Simulation summary

Within PET-OMat-S (machine-learned potential), SrAuAg (#62) is found to have a formation energy of -0.56 eV per atom.
Within r²SCAN+D3(BJ)-ATM, Pd6CuAl2 (#69) is found to have a formation energy of -0.62 eV per atom.
Sc4HfAl2 (#166) was studied in r²SCAN+SOC (remark: doubtful: it includes the strain energy of another functional's geometry), where its formation energy equals -0.26 eV per atom.
Within optB86b-vdW, TiGeTe6 (#12) (remark: doubtful: it includes the strain energy of another functional's geometry) is found to have a formation energy of -0.31 eV per atom.
Within SOGGA, Hf3Cr2FeAu3Si6 (#22) (remark: doubtful: it includes the strain energy of another functional's geometry) is found to have a formation energy of -0.34 eV per atom.
A two-dimensional (2D) nanosheet of In5Ga3Te4Se4 (#8) (1L) was studied in r²SCAN+D3(BJ)-ATM, where its formation energy equals -0.40 eV per atom.
Within r2SCAN, Na6LaLuAs4 (C2/m) (remark: doubtful: it includes the strain energy of another functional's geometry) is found to have a formation energy of -0.83 eV per atom.
Within HSE06, LaNi3Si2 (#194) (remark: doubtful: it includes the strain energy of another functional's geometry) is found to have a formation energy of -0.71 eV per atom.
Within rev-vdW-DF2, a two-dimensional (2D) nanosheet of ordered PtS1.5Se0.5 (#12) (1L) is found to have a formation energy of -0.36 eV per atom.
Within PET-MAD-S 1.6 (machine-learned potential), Mg3Y4Bi (#166) is found to have a formation energy of -0.31 eV per atom.
Within HSE06, Ru12AlGa2 (#87) (remark: doubtful: it includes the strain energy of another functional's geometry) is found to have a formation energy of -0.03 eV per atom.
Ag3In2Sn2 (#12) was studied in PET-MAD-S 1.6 (machine-learned potential), where its formation energy equals 0.06 eV per atom.